Computed values

polar orthorhombic Hf₀.₅Zr₀.₅O₂(111) thin film (space group Pca2_1) with iridium (111) top and bottom electrodes shorted together, 6 cation planes thick, ordered alloy, fcc Ir strained to fit the film, abrupt single-domain model, polarization counted from cubic fluorite, with 1/2 O added and 1/2 H added for each outermost cation at its top interface, polarized toward the top interface, planes counted from the interface that the polarization points away from | r2SCAN+rVV10 (remark: not checked against measurements) | density of states at the Fermi level in cation plane 1: 0.044 per eV per cation | density of states at the Fermi level in cation plane 2: 0.0025 per eV per cation | density of states at the Fermi level in cation plane 3: 0.00013 per eV per cation | density of states at the Fermi level in cation plane 4: 0.00011 per eV per cation | density of states at the Fermi level in cation plane 5: 0.0018 per eV per cation | density of states at the Fermi level in cation plane 6: 0.033 per eV per cation